Calculated properties

At the GGA-PBEsol level, Li$_3$LaAs$_2$ (space group P$\bar{3}$m1) shows a volume per atom of 19 Å^3/atom.
According to rVV10, ordered Hf$_{0.5}$Ti$_{0.5}$SeTe (space group P$\bar{3}$m1) (under uniaxial strain of +1% in the [11$\bar{2}$0] direction) has a volume per atom of 27 Å^3/atom.
At the SevenNet-0 (machine-learned potential) level, BaCdOSe (space group P6$_3$mc) shows a volume per atom of 27 Å^3/atom.
According to HSE, ZrAg5O3 (space group P31m) has a volume per atom of 16 Å^3/atom.
According to GGA-PBEsol, Al2Ga2GeO8 (space group C2/m) has a volume per atom of 11 Å^3/atom.
According to r²SCAN+SOC, Mg$_6$La$_4$LiAg (space group Fmm2) has a volume per atom of 27 Å^3/atom.
According to HSE06+D3(BJ), Cu$_2$Bi$_2$O$_2$SSe (space group P4mm) (under uniaxial strain of +2.4% in the [001] direction) has a volume per atom of 16 Å^3/atom.
According to GGA-PBEsol, Na$_2$LaBiTe$_4$ (space group P2/m) has a volume per atom of 33 Å^3/atom.